DFT results

tugarinovite (MoO2), (010)-oriented surface, O-terminated, with O and 2 Mo beneath; r2SCAN meta-GGA; electron work function: 6.1 eV [measured: MoO2 (P21/c): work function = 5.9 eV (photoemission spectroscopy)]
TmMn12 (I-4m2), dilute Ge solute; r2SCAN meta-GGA (remark: it replaces Mn); E_sol at the solubility limit: 1.19 eV; misfit volume ΔV: -1.4 Å³ per solute atom
ZrSiO4 (I41/amd), F-on-O substitution; r2SCAN with HSE06 band edges; zero-phonon line energy E_ZPL for capture of a hole by the defect with charge 0: 5.27 eV; Franck–Condon relaxation energy on hole trapping by the 0 charge state: 0.82 eV; avg. phonon energy (h⁺ capture at q = 0): 92 meV; Huang–Rhys factor (lower bound) for hole capture in the 0 charge state: 8.9; crossing-point barrier for nonradiative multiphonon hole capture by the center in charge state 0: 6.08 eV; emission peak energy for radiative hole capture in charge state 0: 4.46 eV
Pt (Fm-3m); r2SCAN meta-GGA; distance between nearest platinum atoms: 2.79 Å
Zr2.25Rh0.75N4 (Pnma), chemically disordered alloy; r2SCAN meta-GGA; mixing enthalpy: 74.7 meV atom⁻¹; interaction parameter Ω: 0.930 eV per shared site; net spin magnetization: 0.04 Bohr magnetons per atom; density: 6.75 g/cm^3; volume expansion relative to Vegard's rule: -0.1 %
GaGeCl (Cmcm); r2SCAN+rVV10; E above hull: 16 meV atom⁻¹; cohesive energy (E_coh): 3.41 eV per atom; density: 4.08 g/cm^3
MoErO4Cl (C2/m), vacant O site, 4i Wyckoff site with reduced coordinates (0.46, 0, 0.2); r2SCAN with HSE06 band edges (remark: further charges may be stable; 4f levels left out); E(2+/+) - E_VBM: 2.38 eV; E_CBM - E(2+/+): 1.37 eV; E(+/0) - E_VBM: 3.12 eV; E_CBM - E(+/0): 0.63 eV
FeC6H2O4N2·2H2O(100) surface (P-1), terminated by H (out of H2O), with HO (out of H2O) and O beneath, from the bulk band edges; r2SCAN+rVV10; electron affinity (EA): 4.0 eV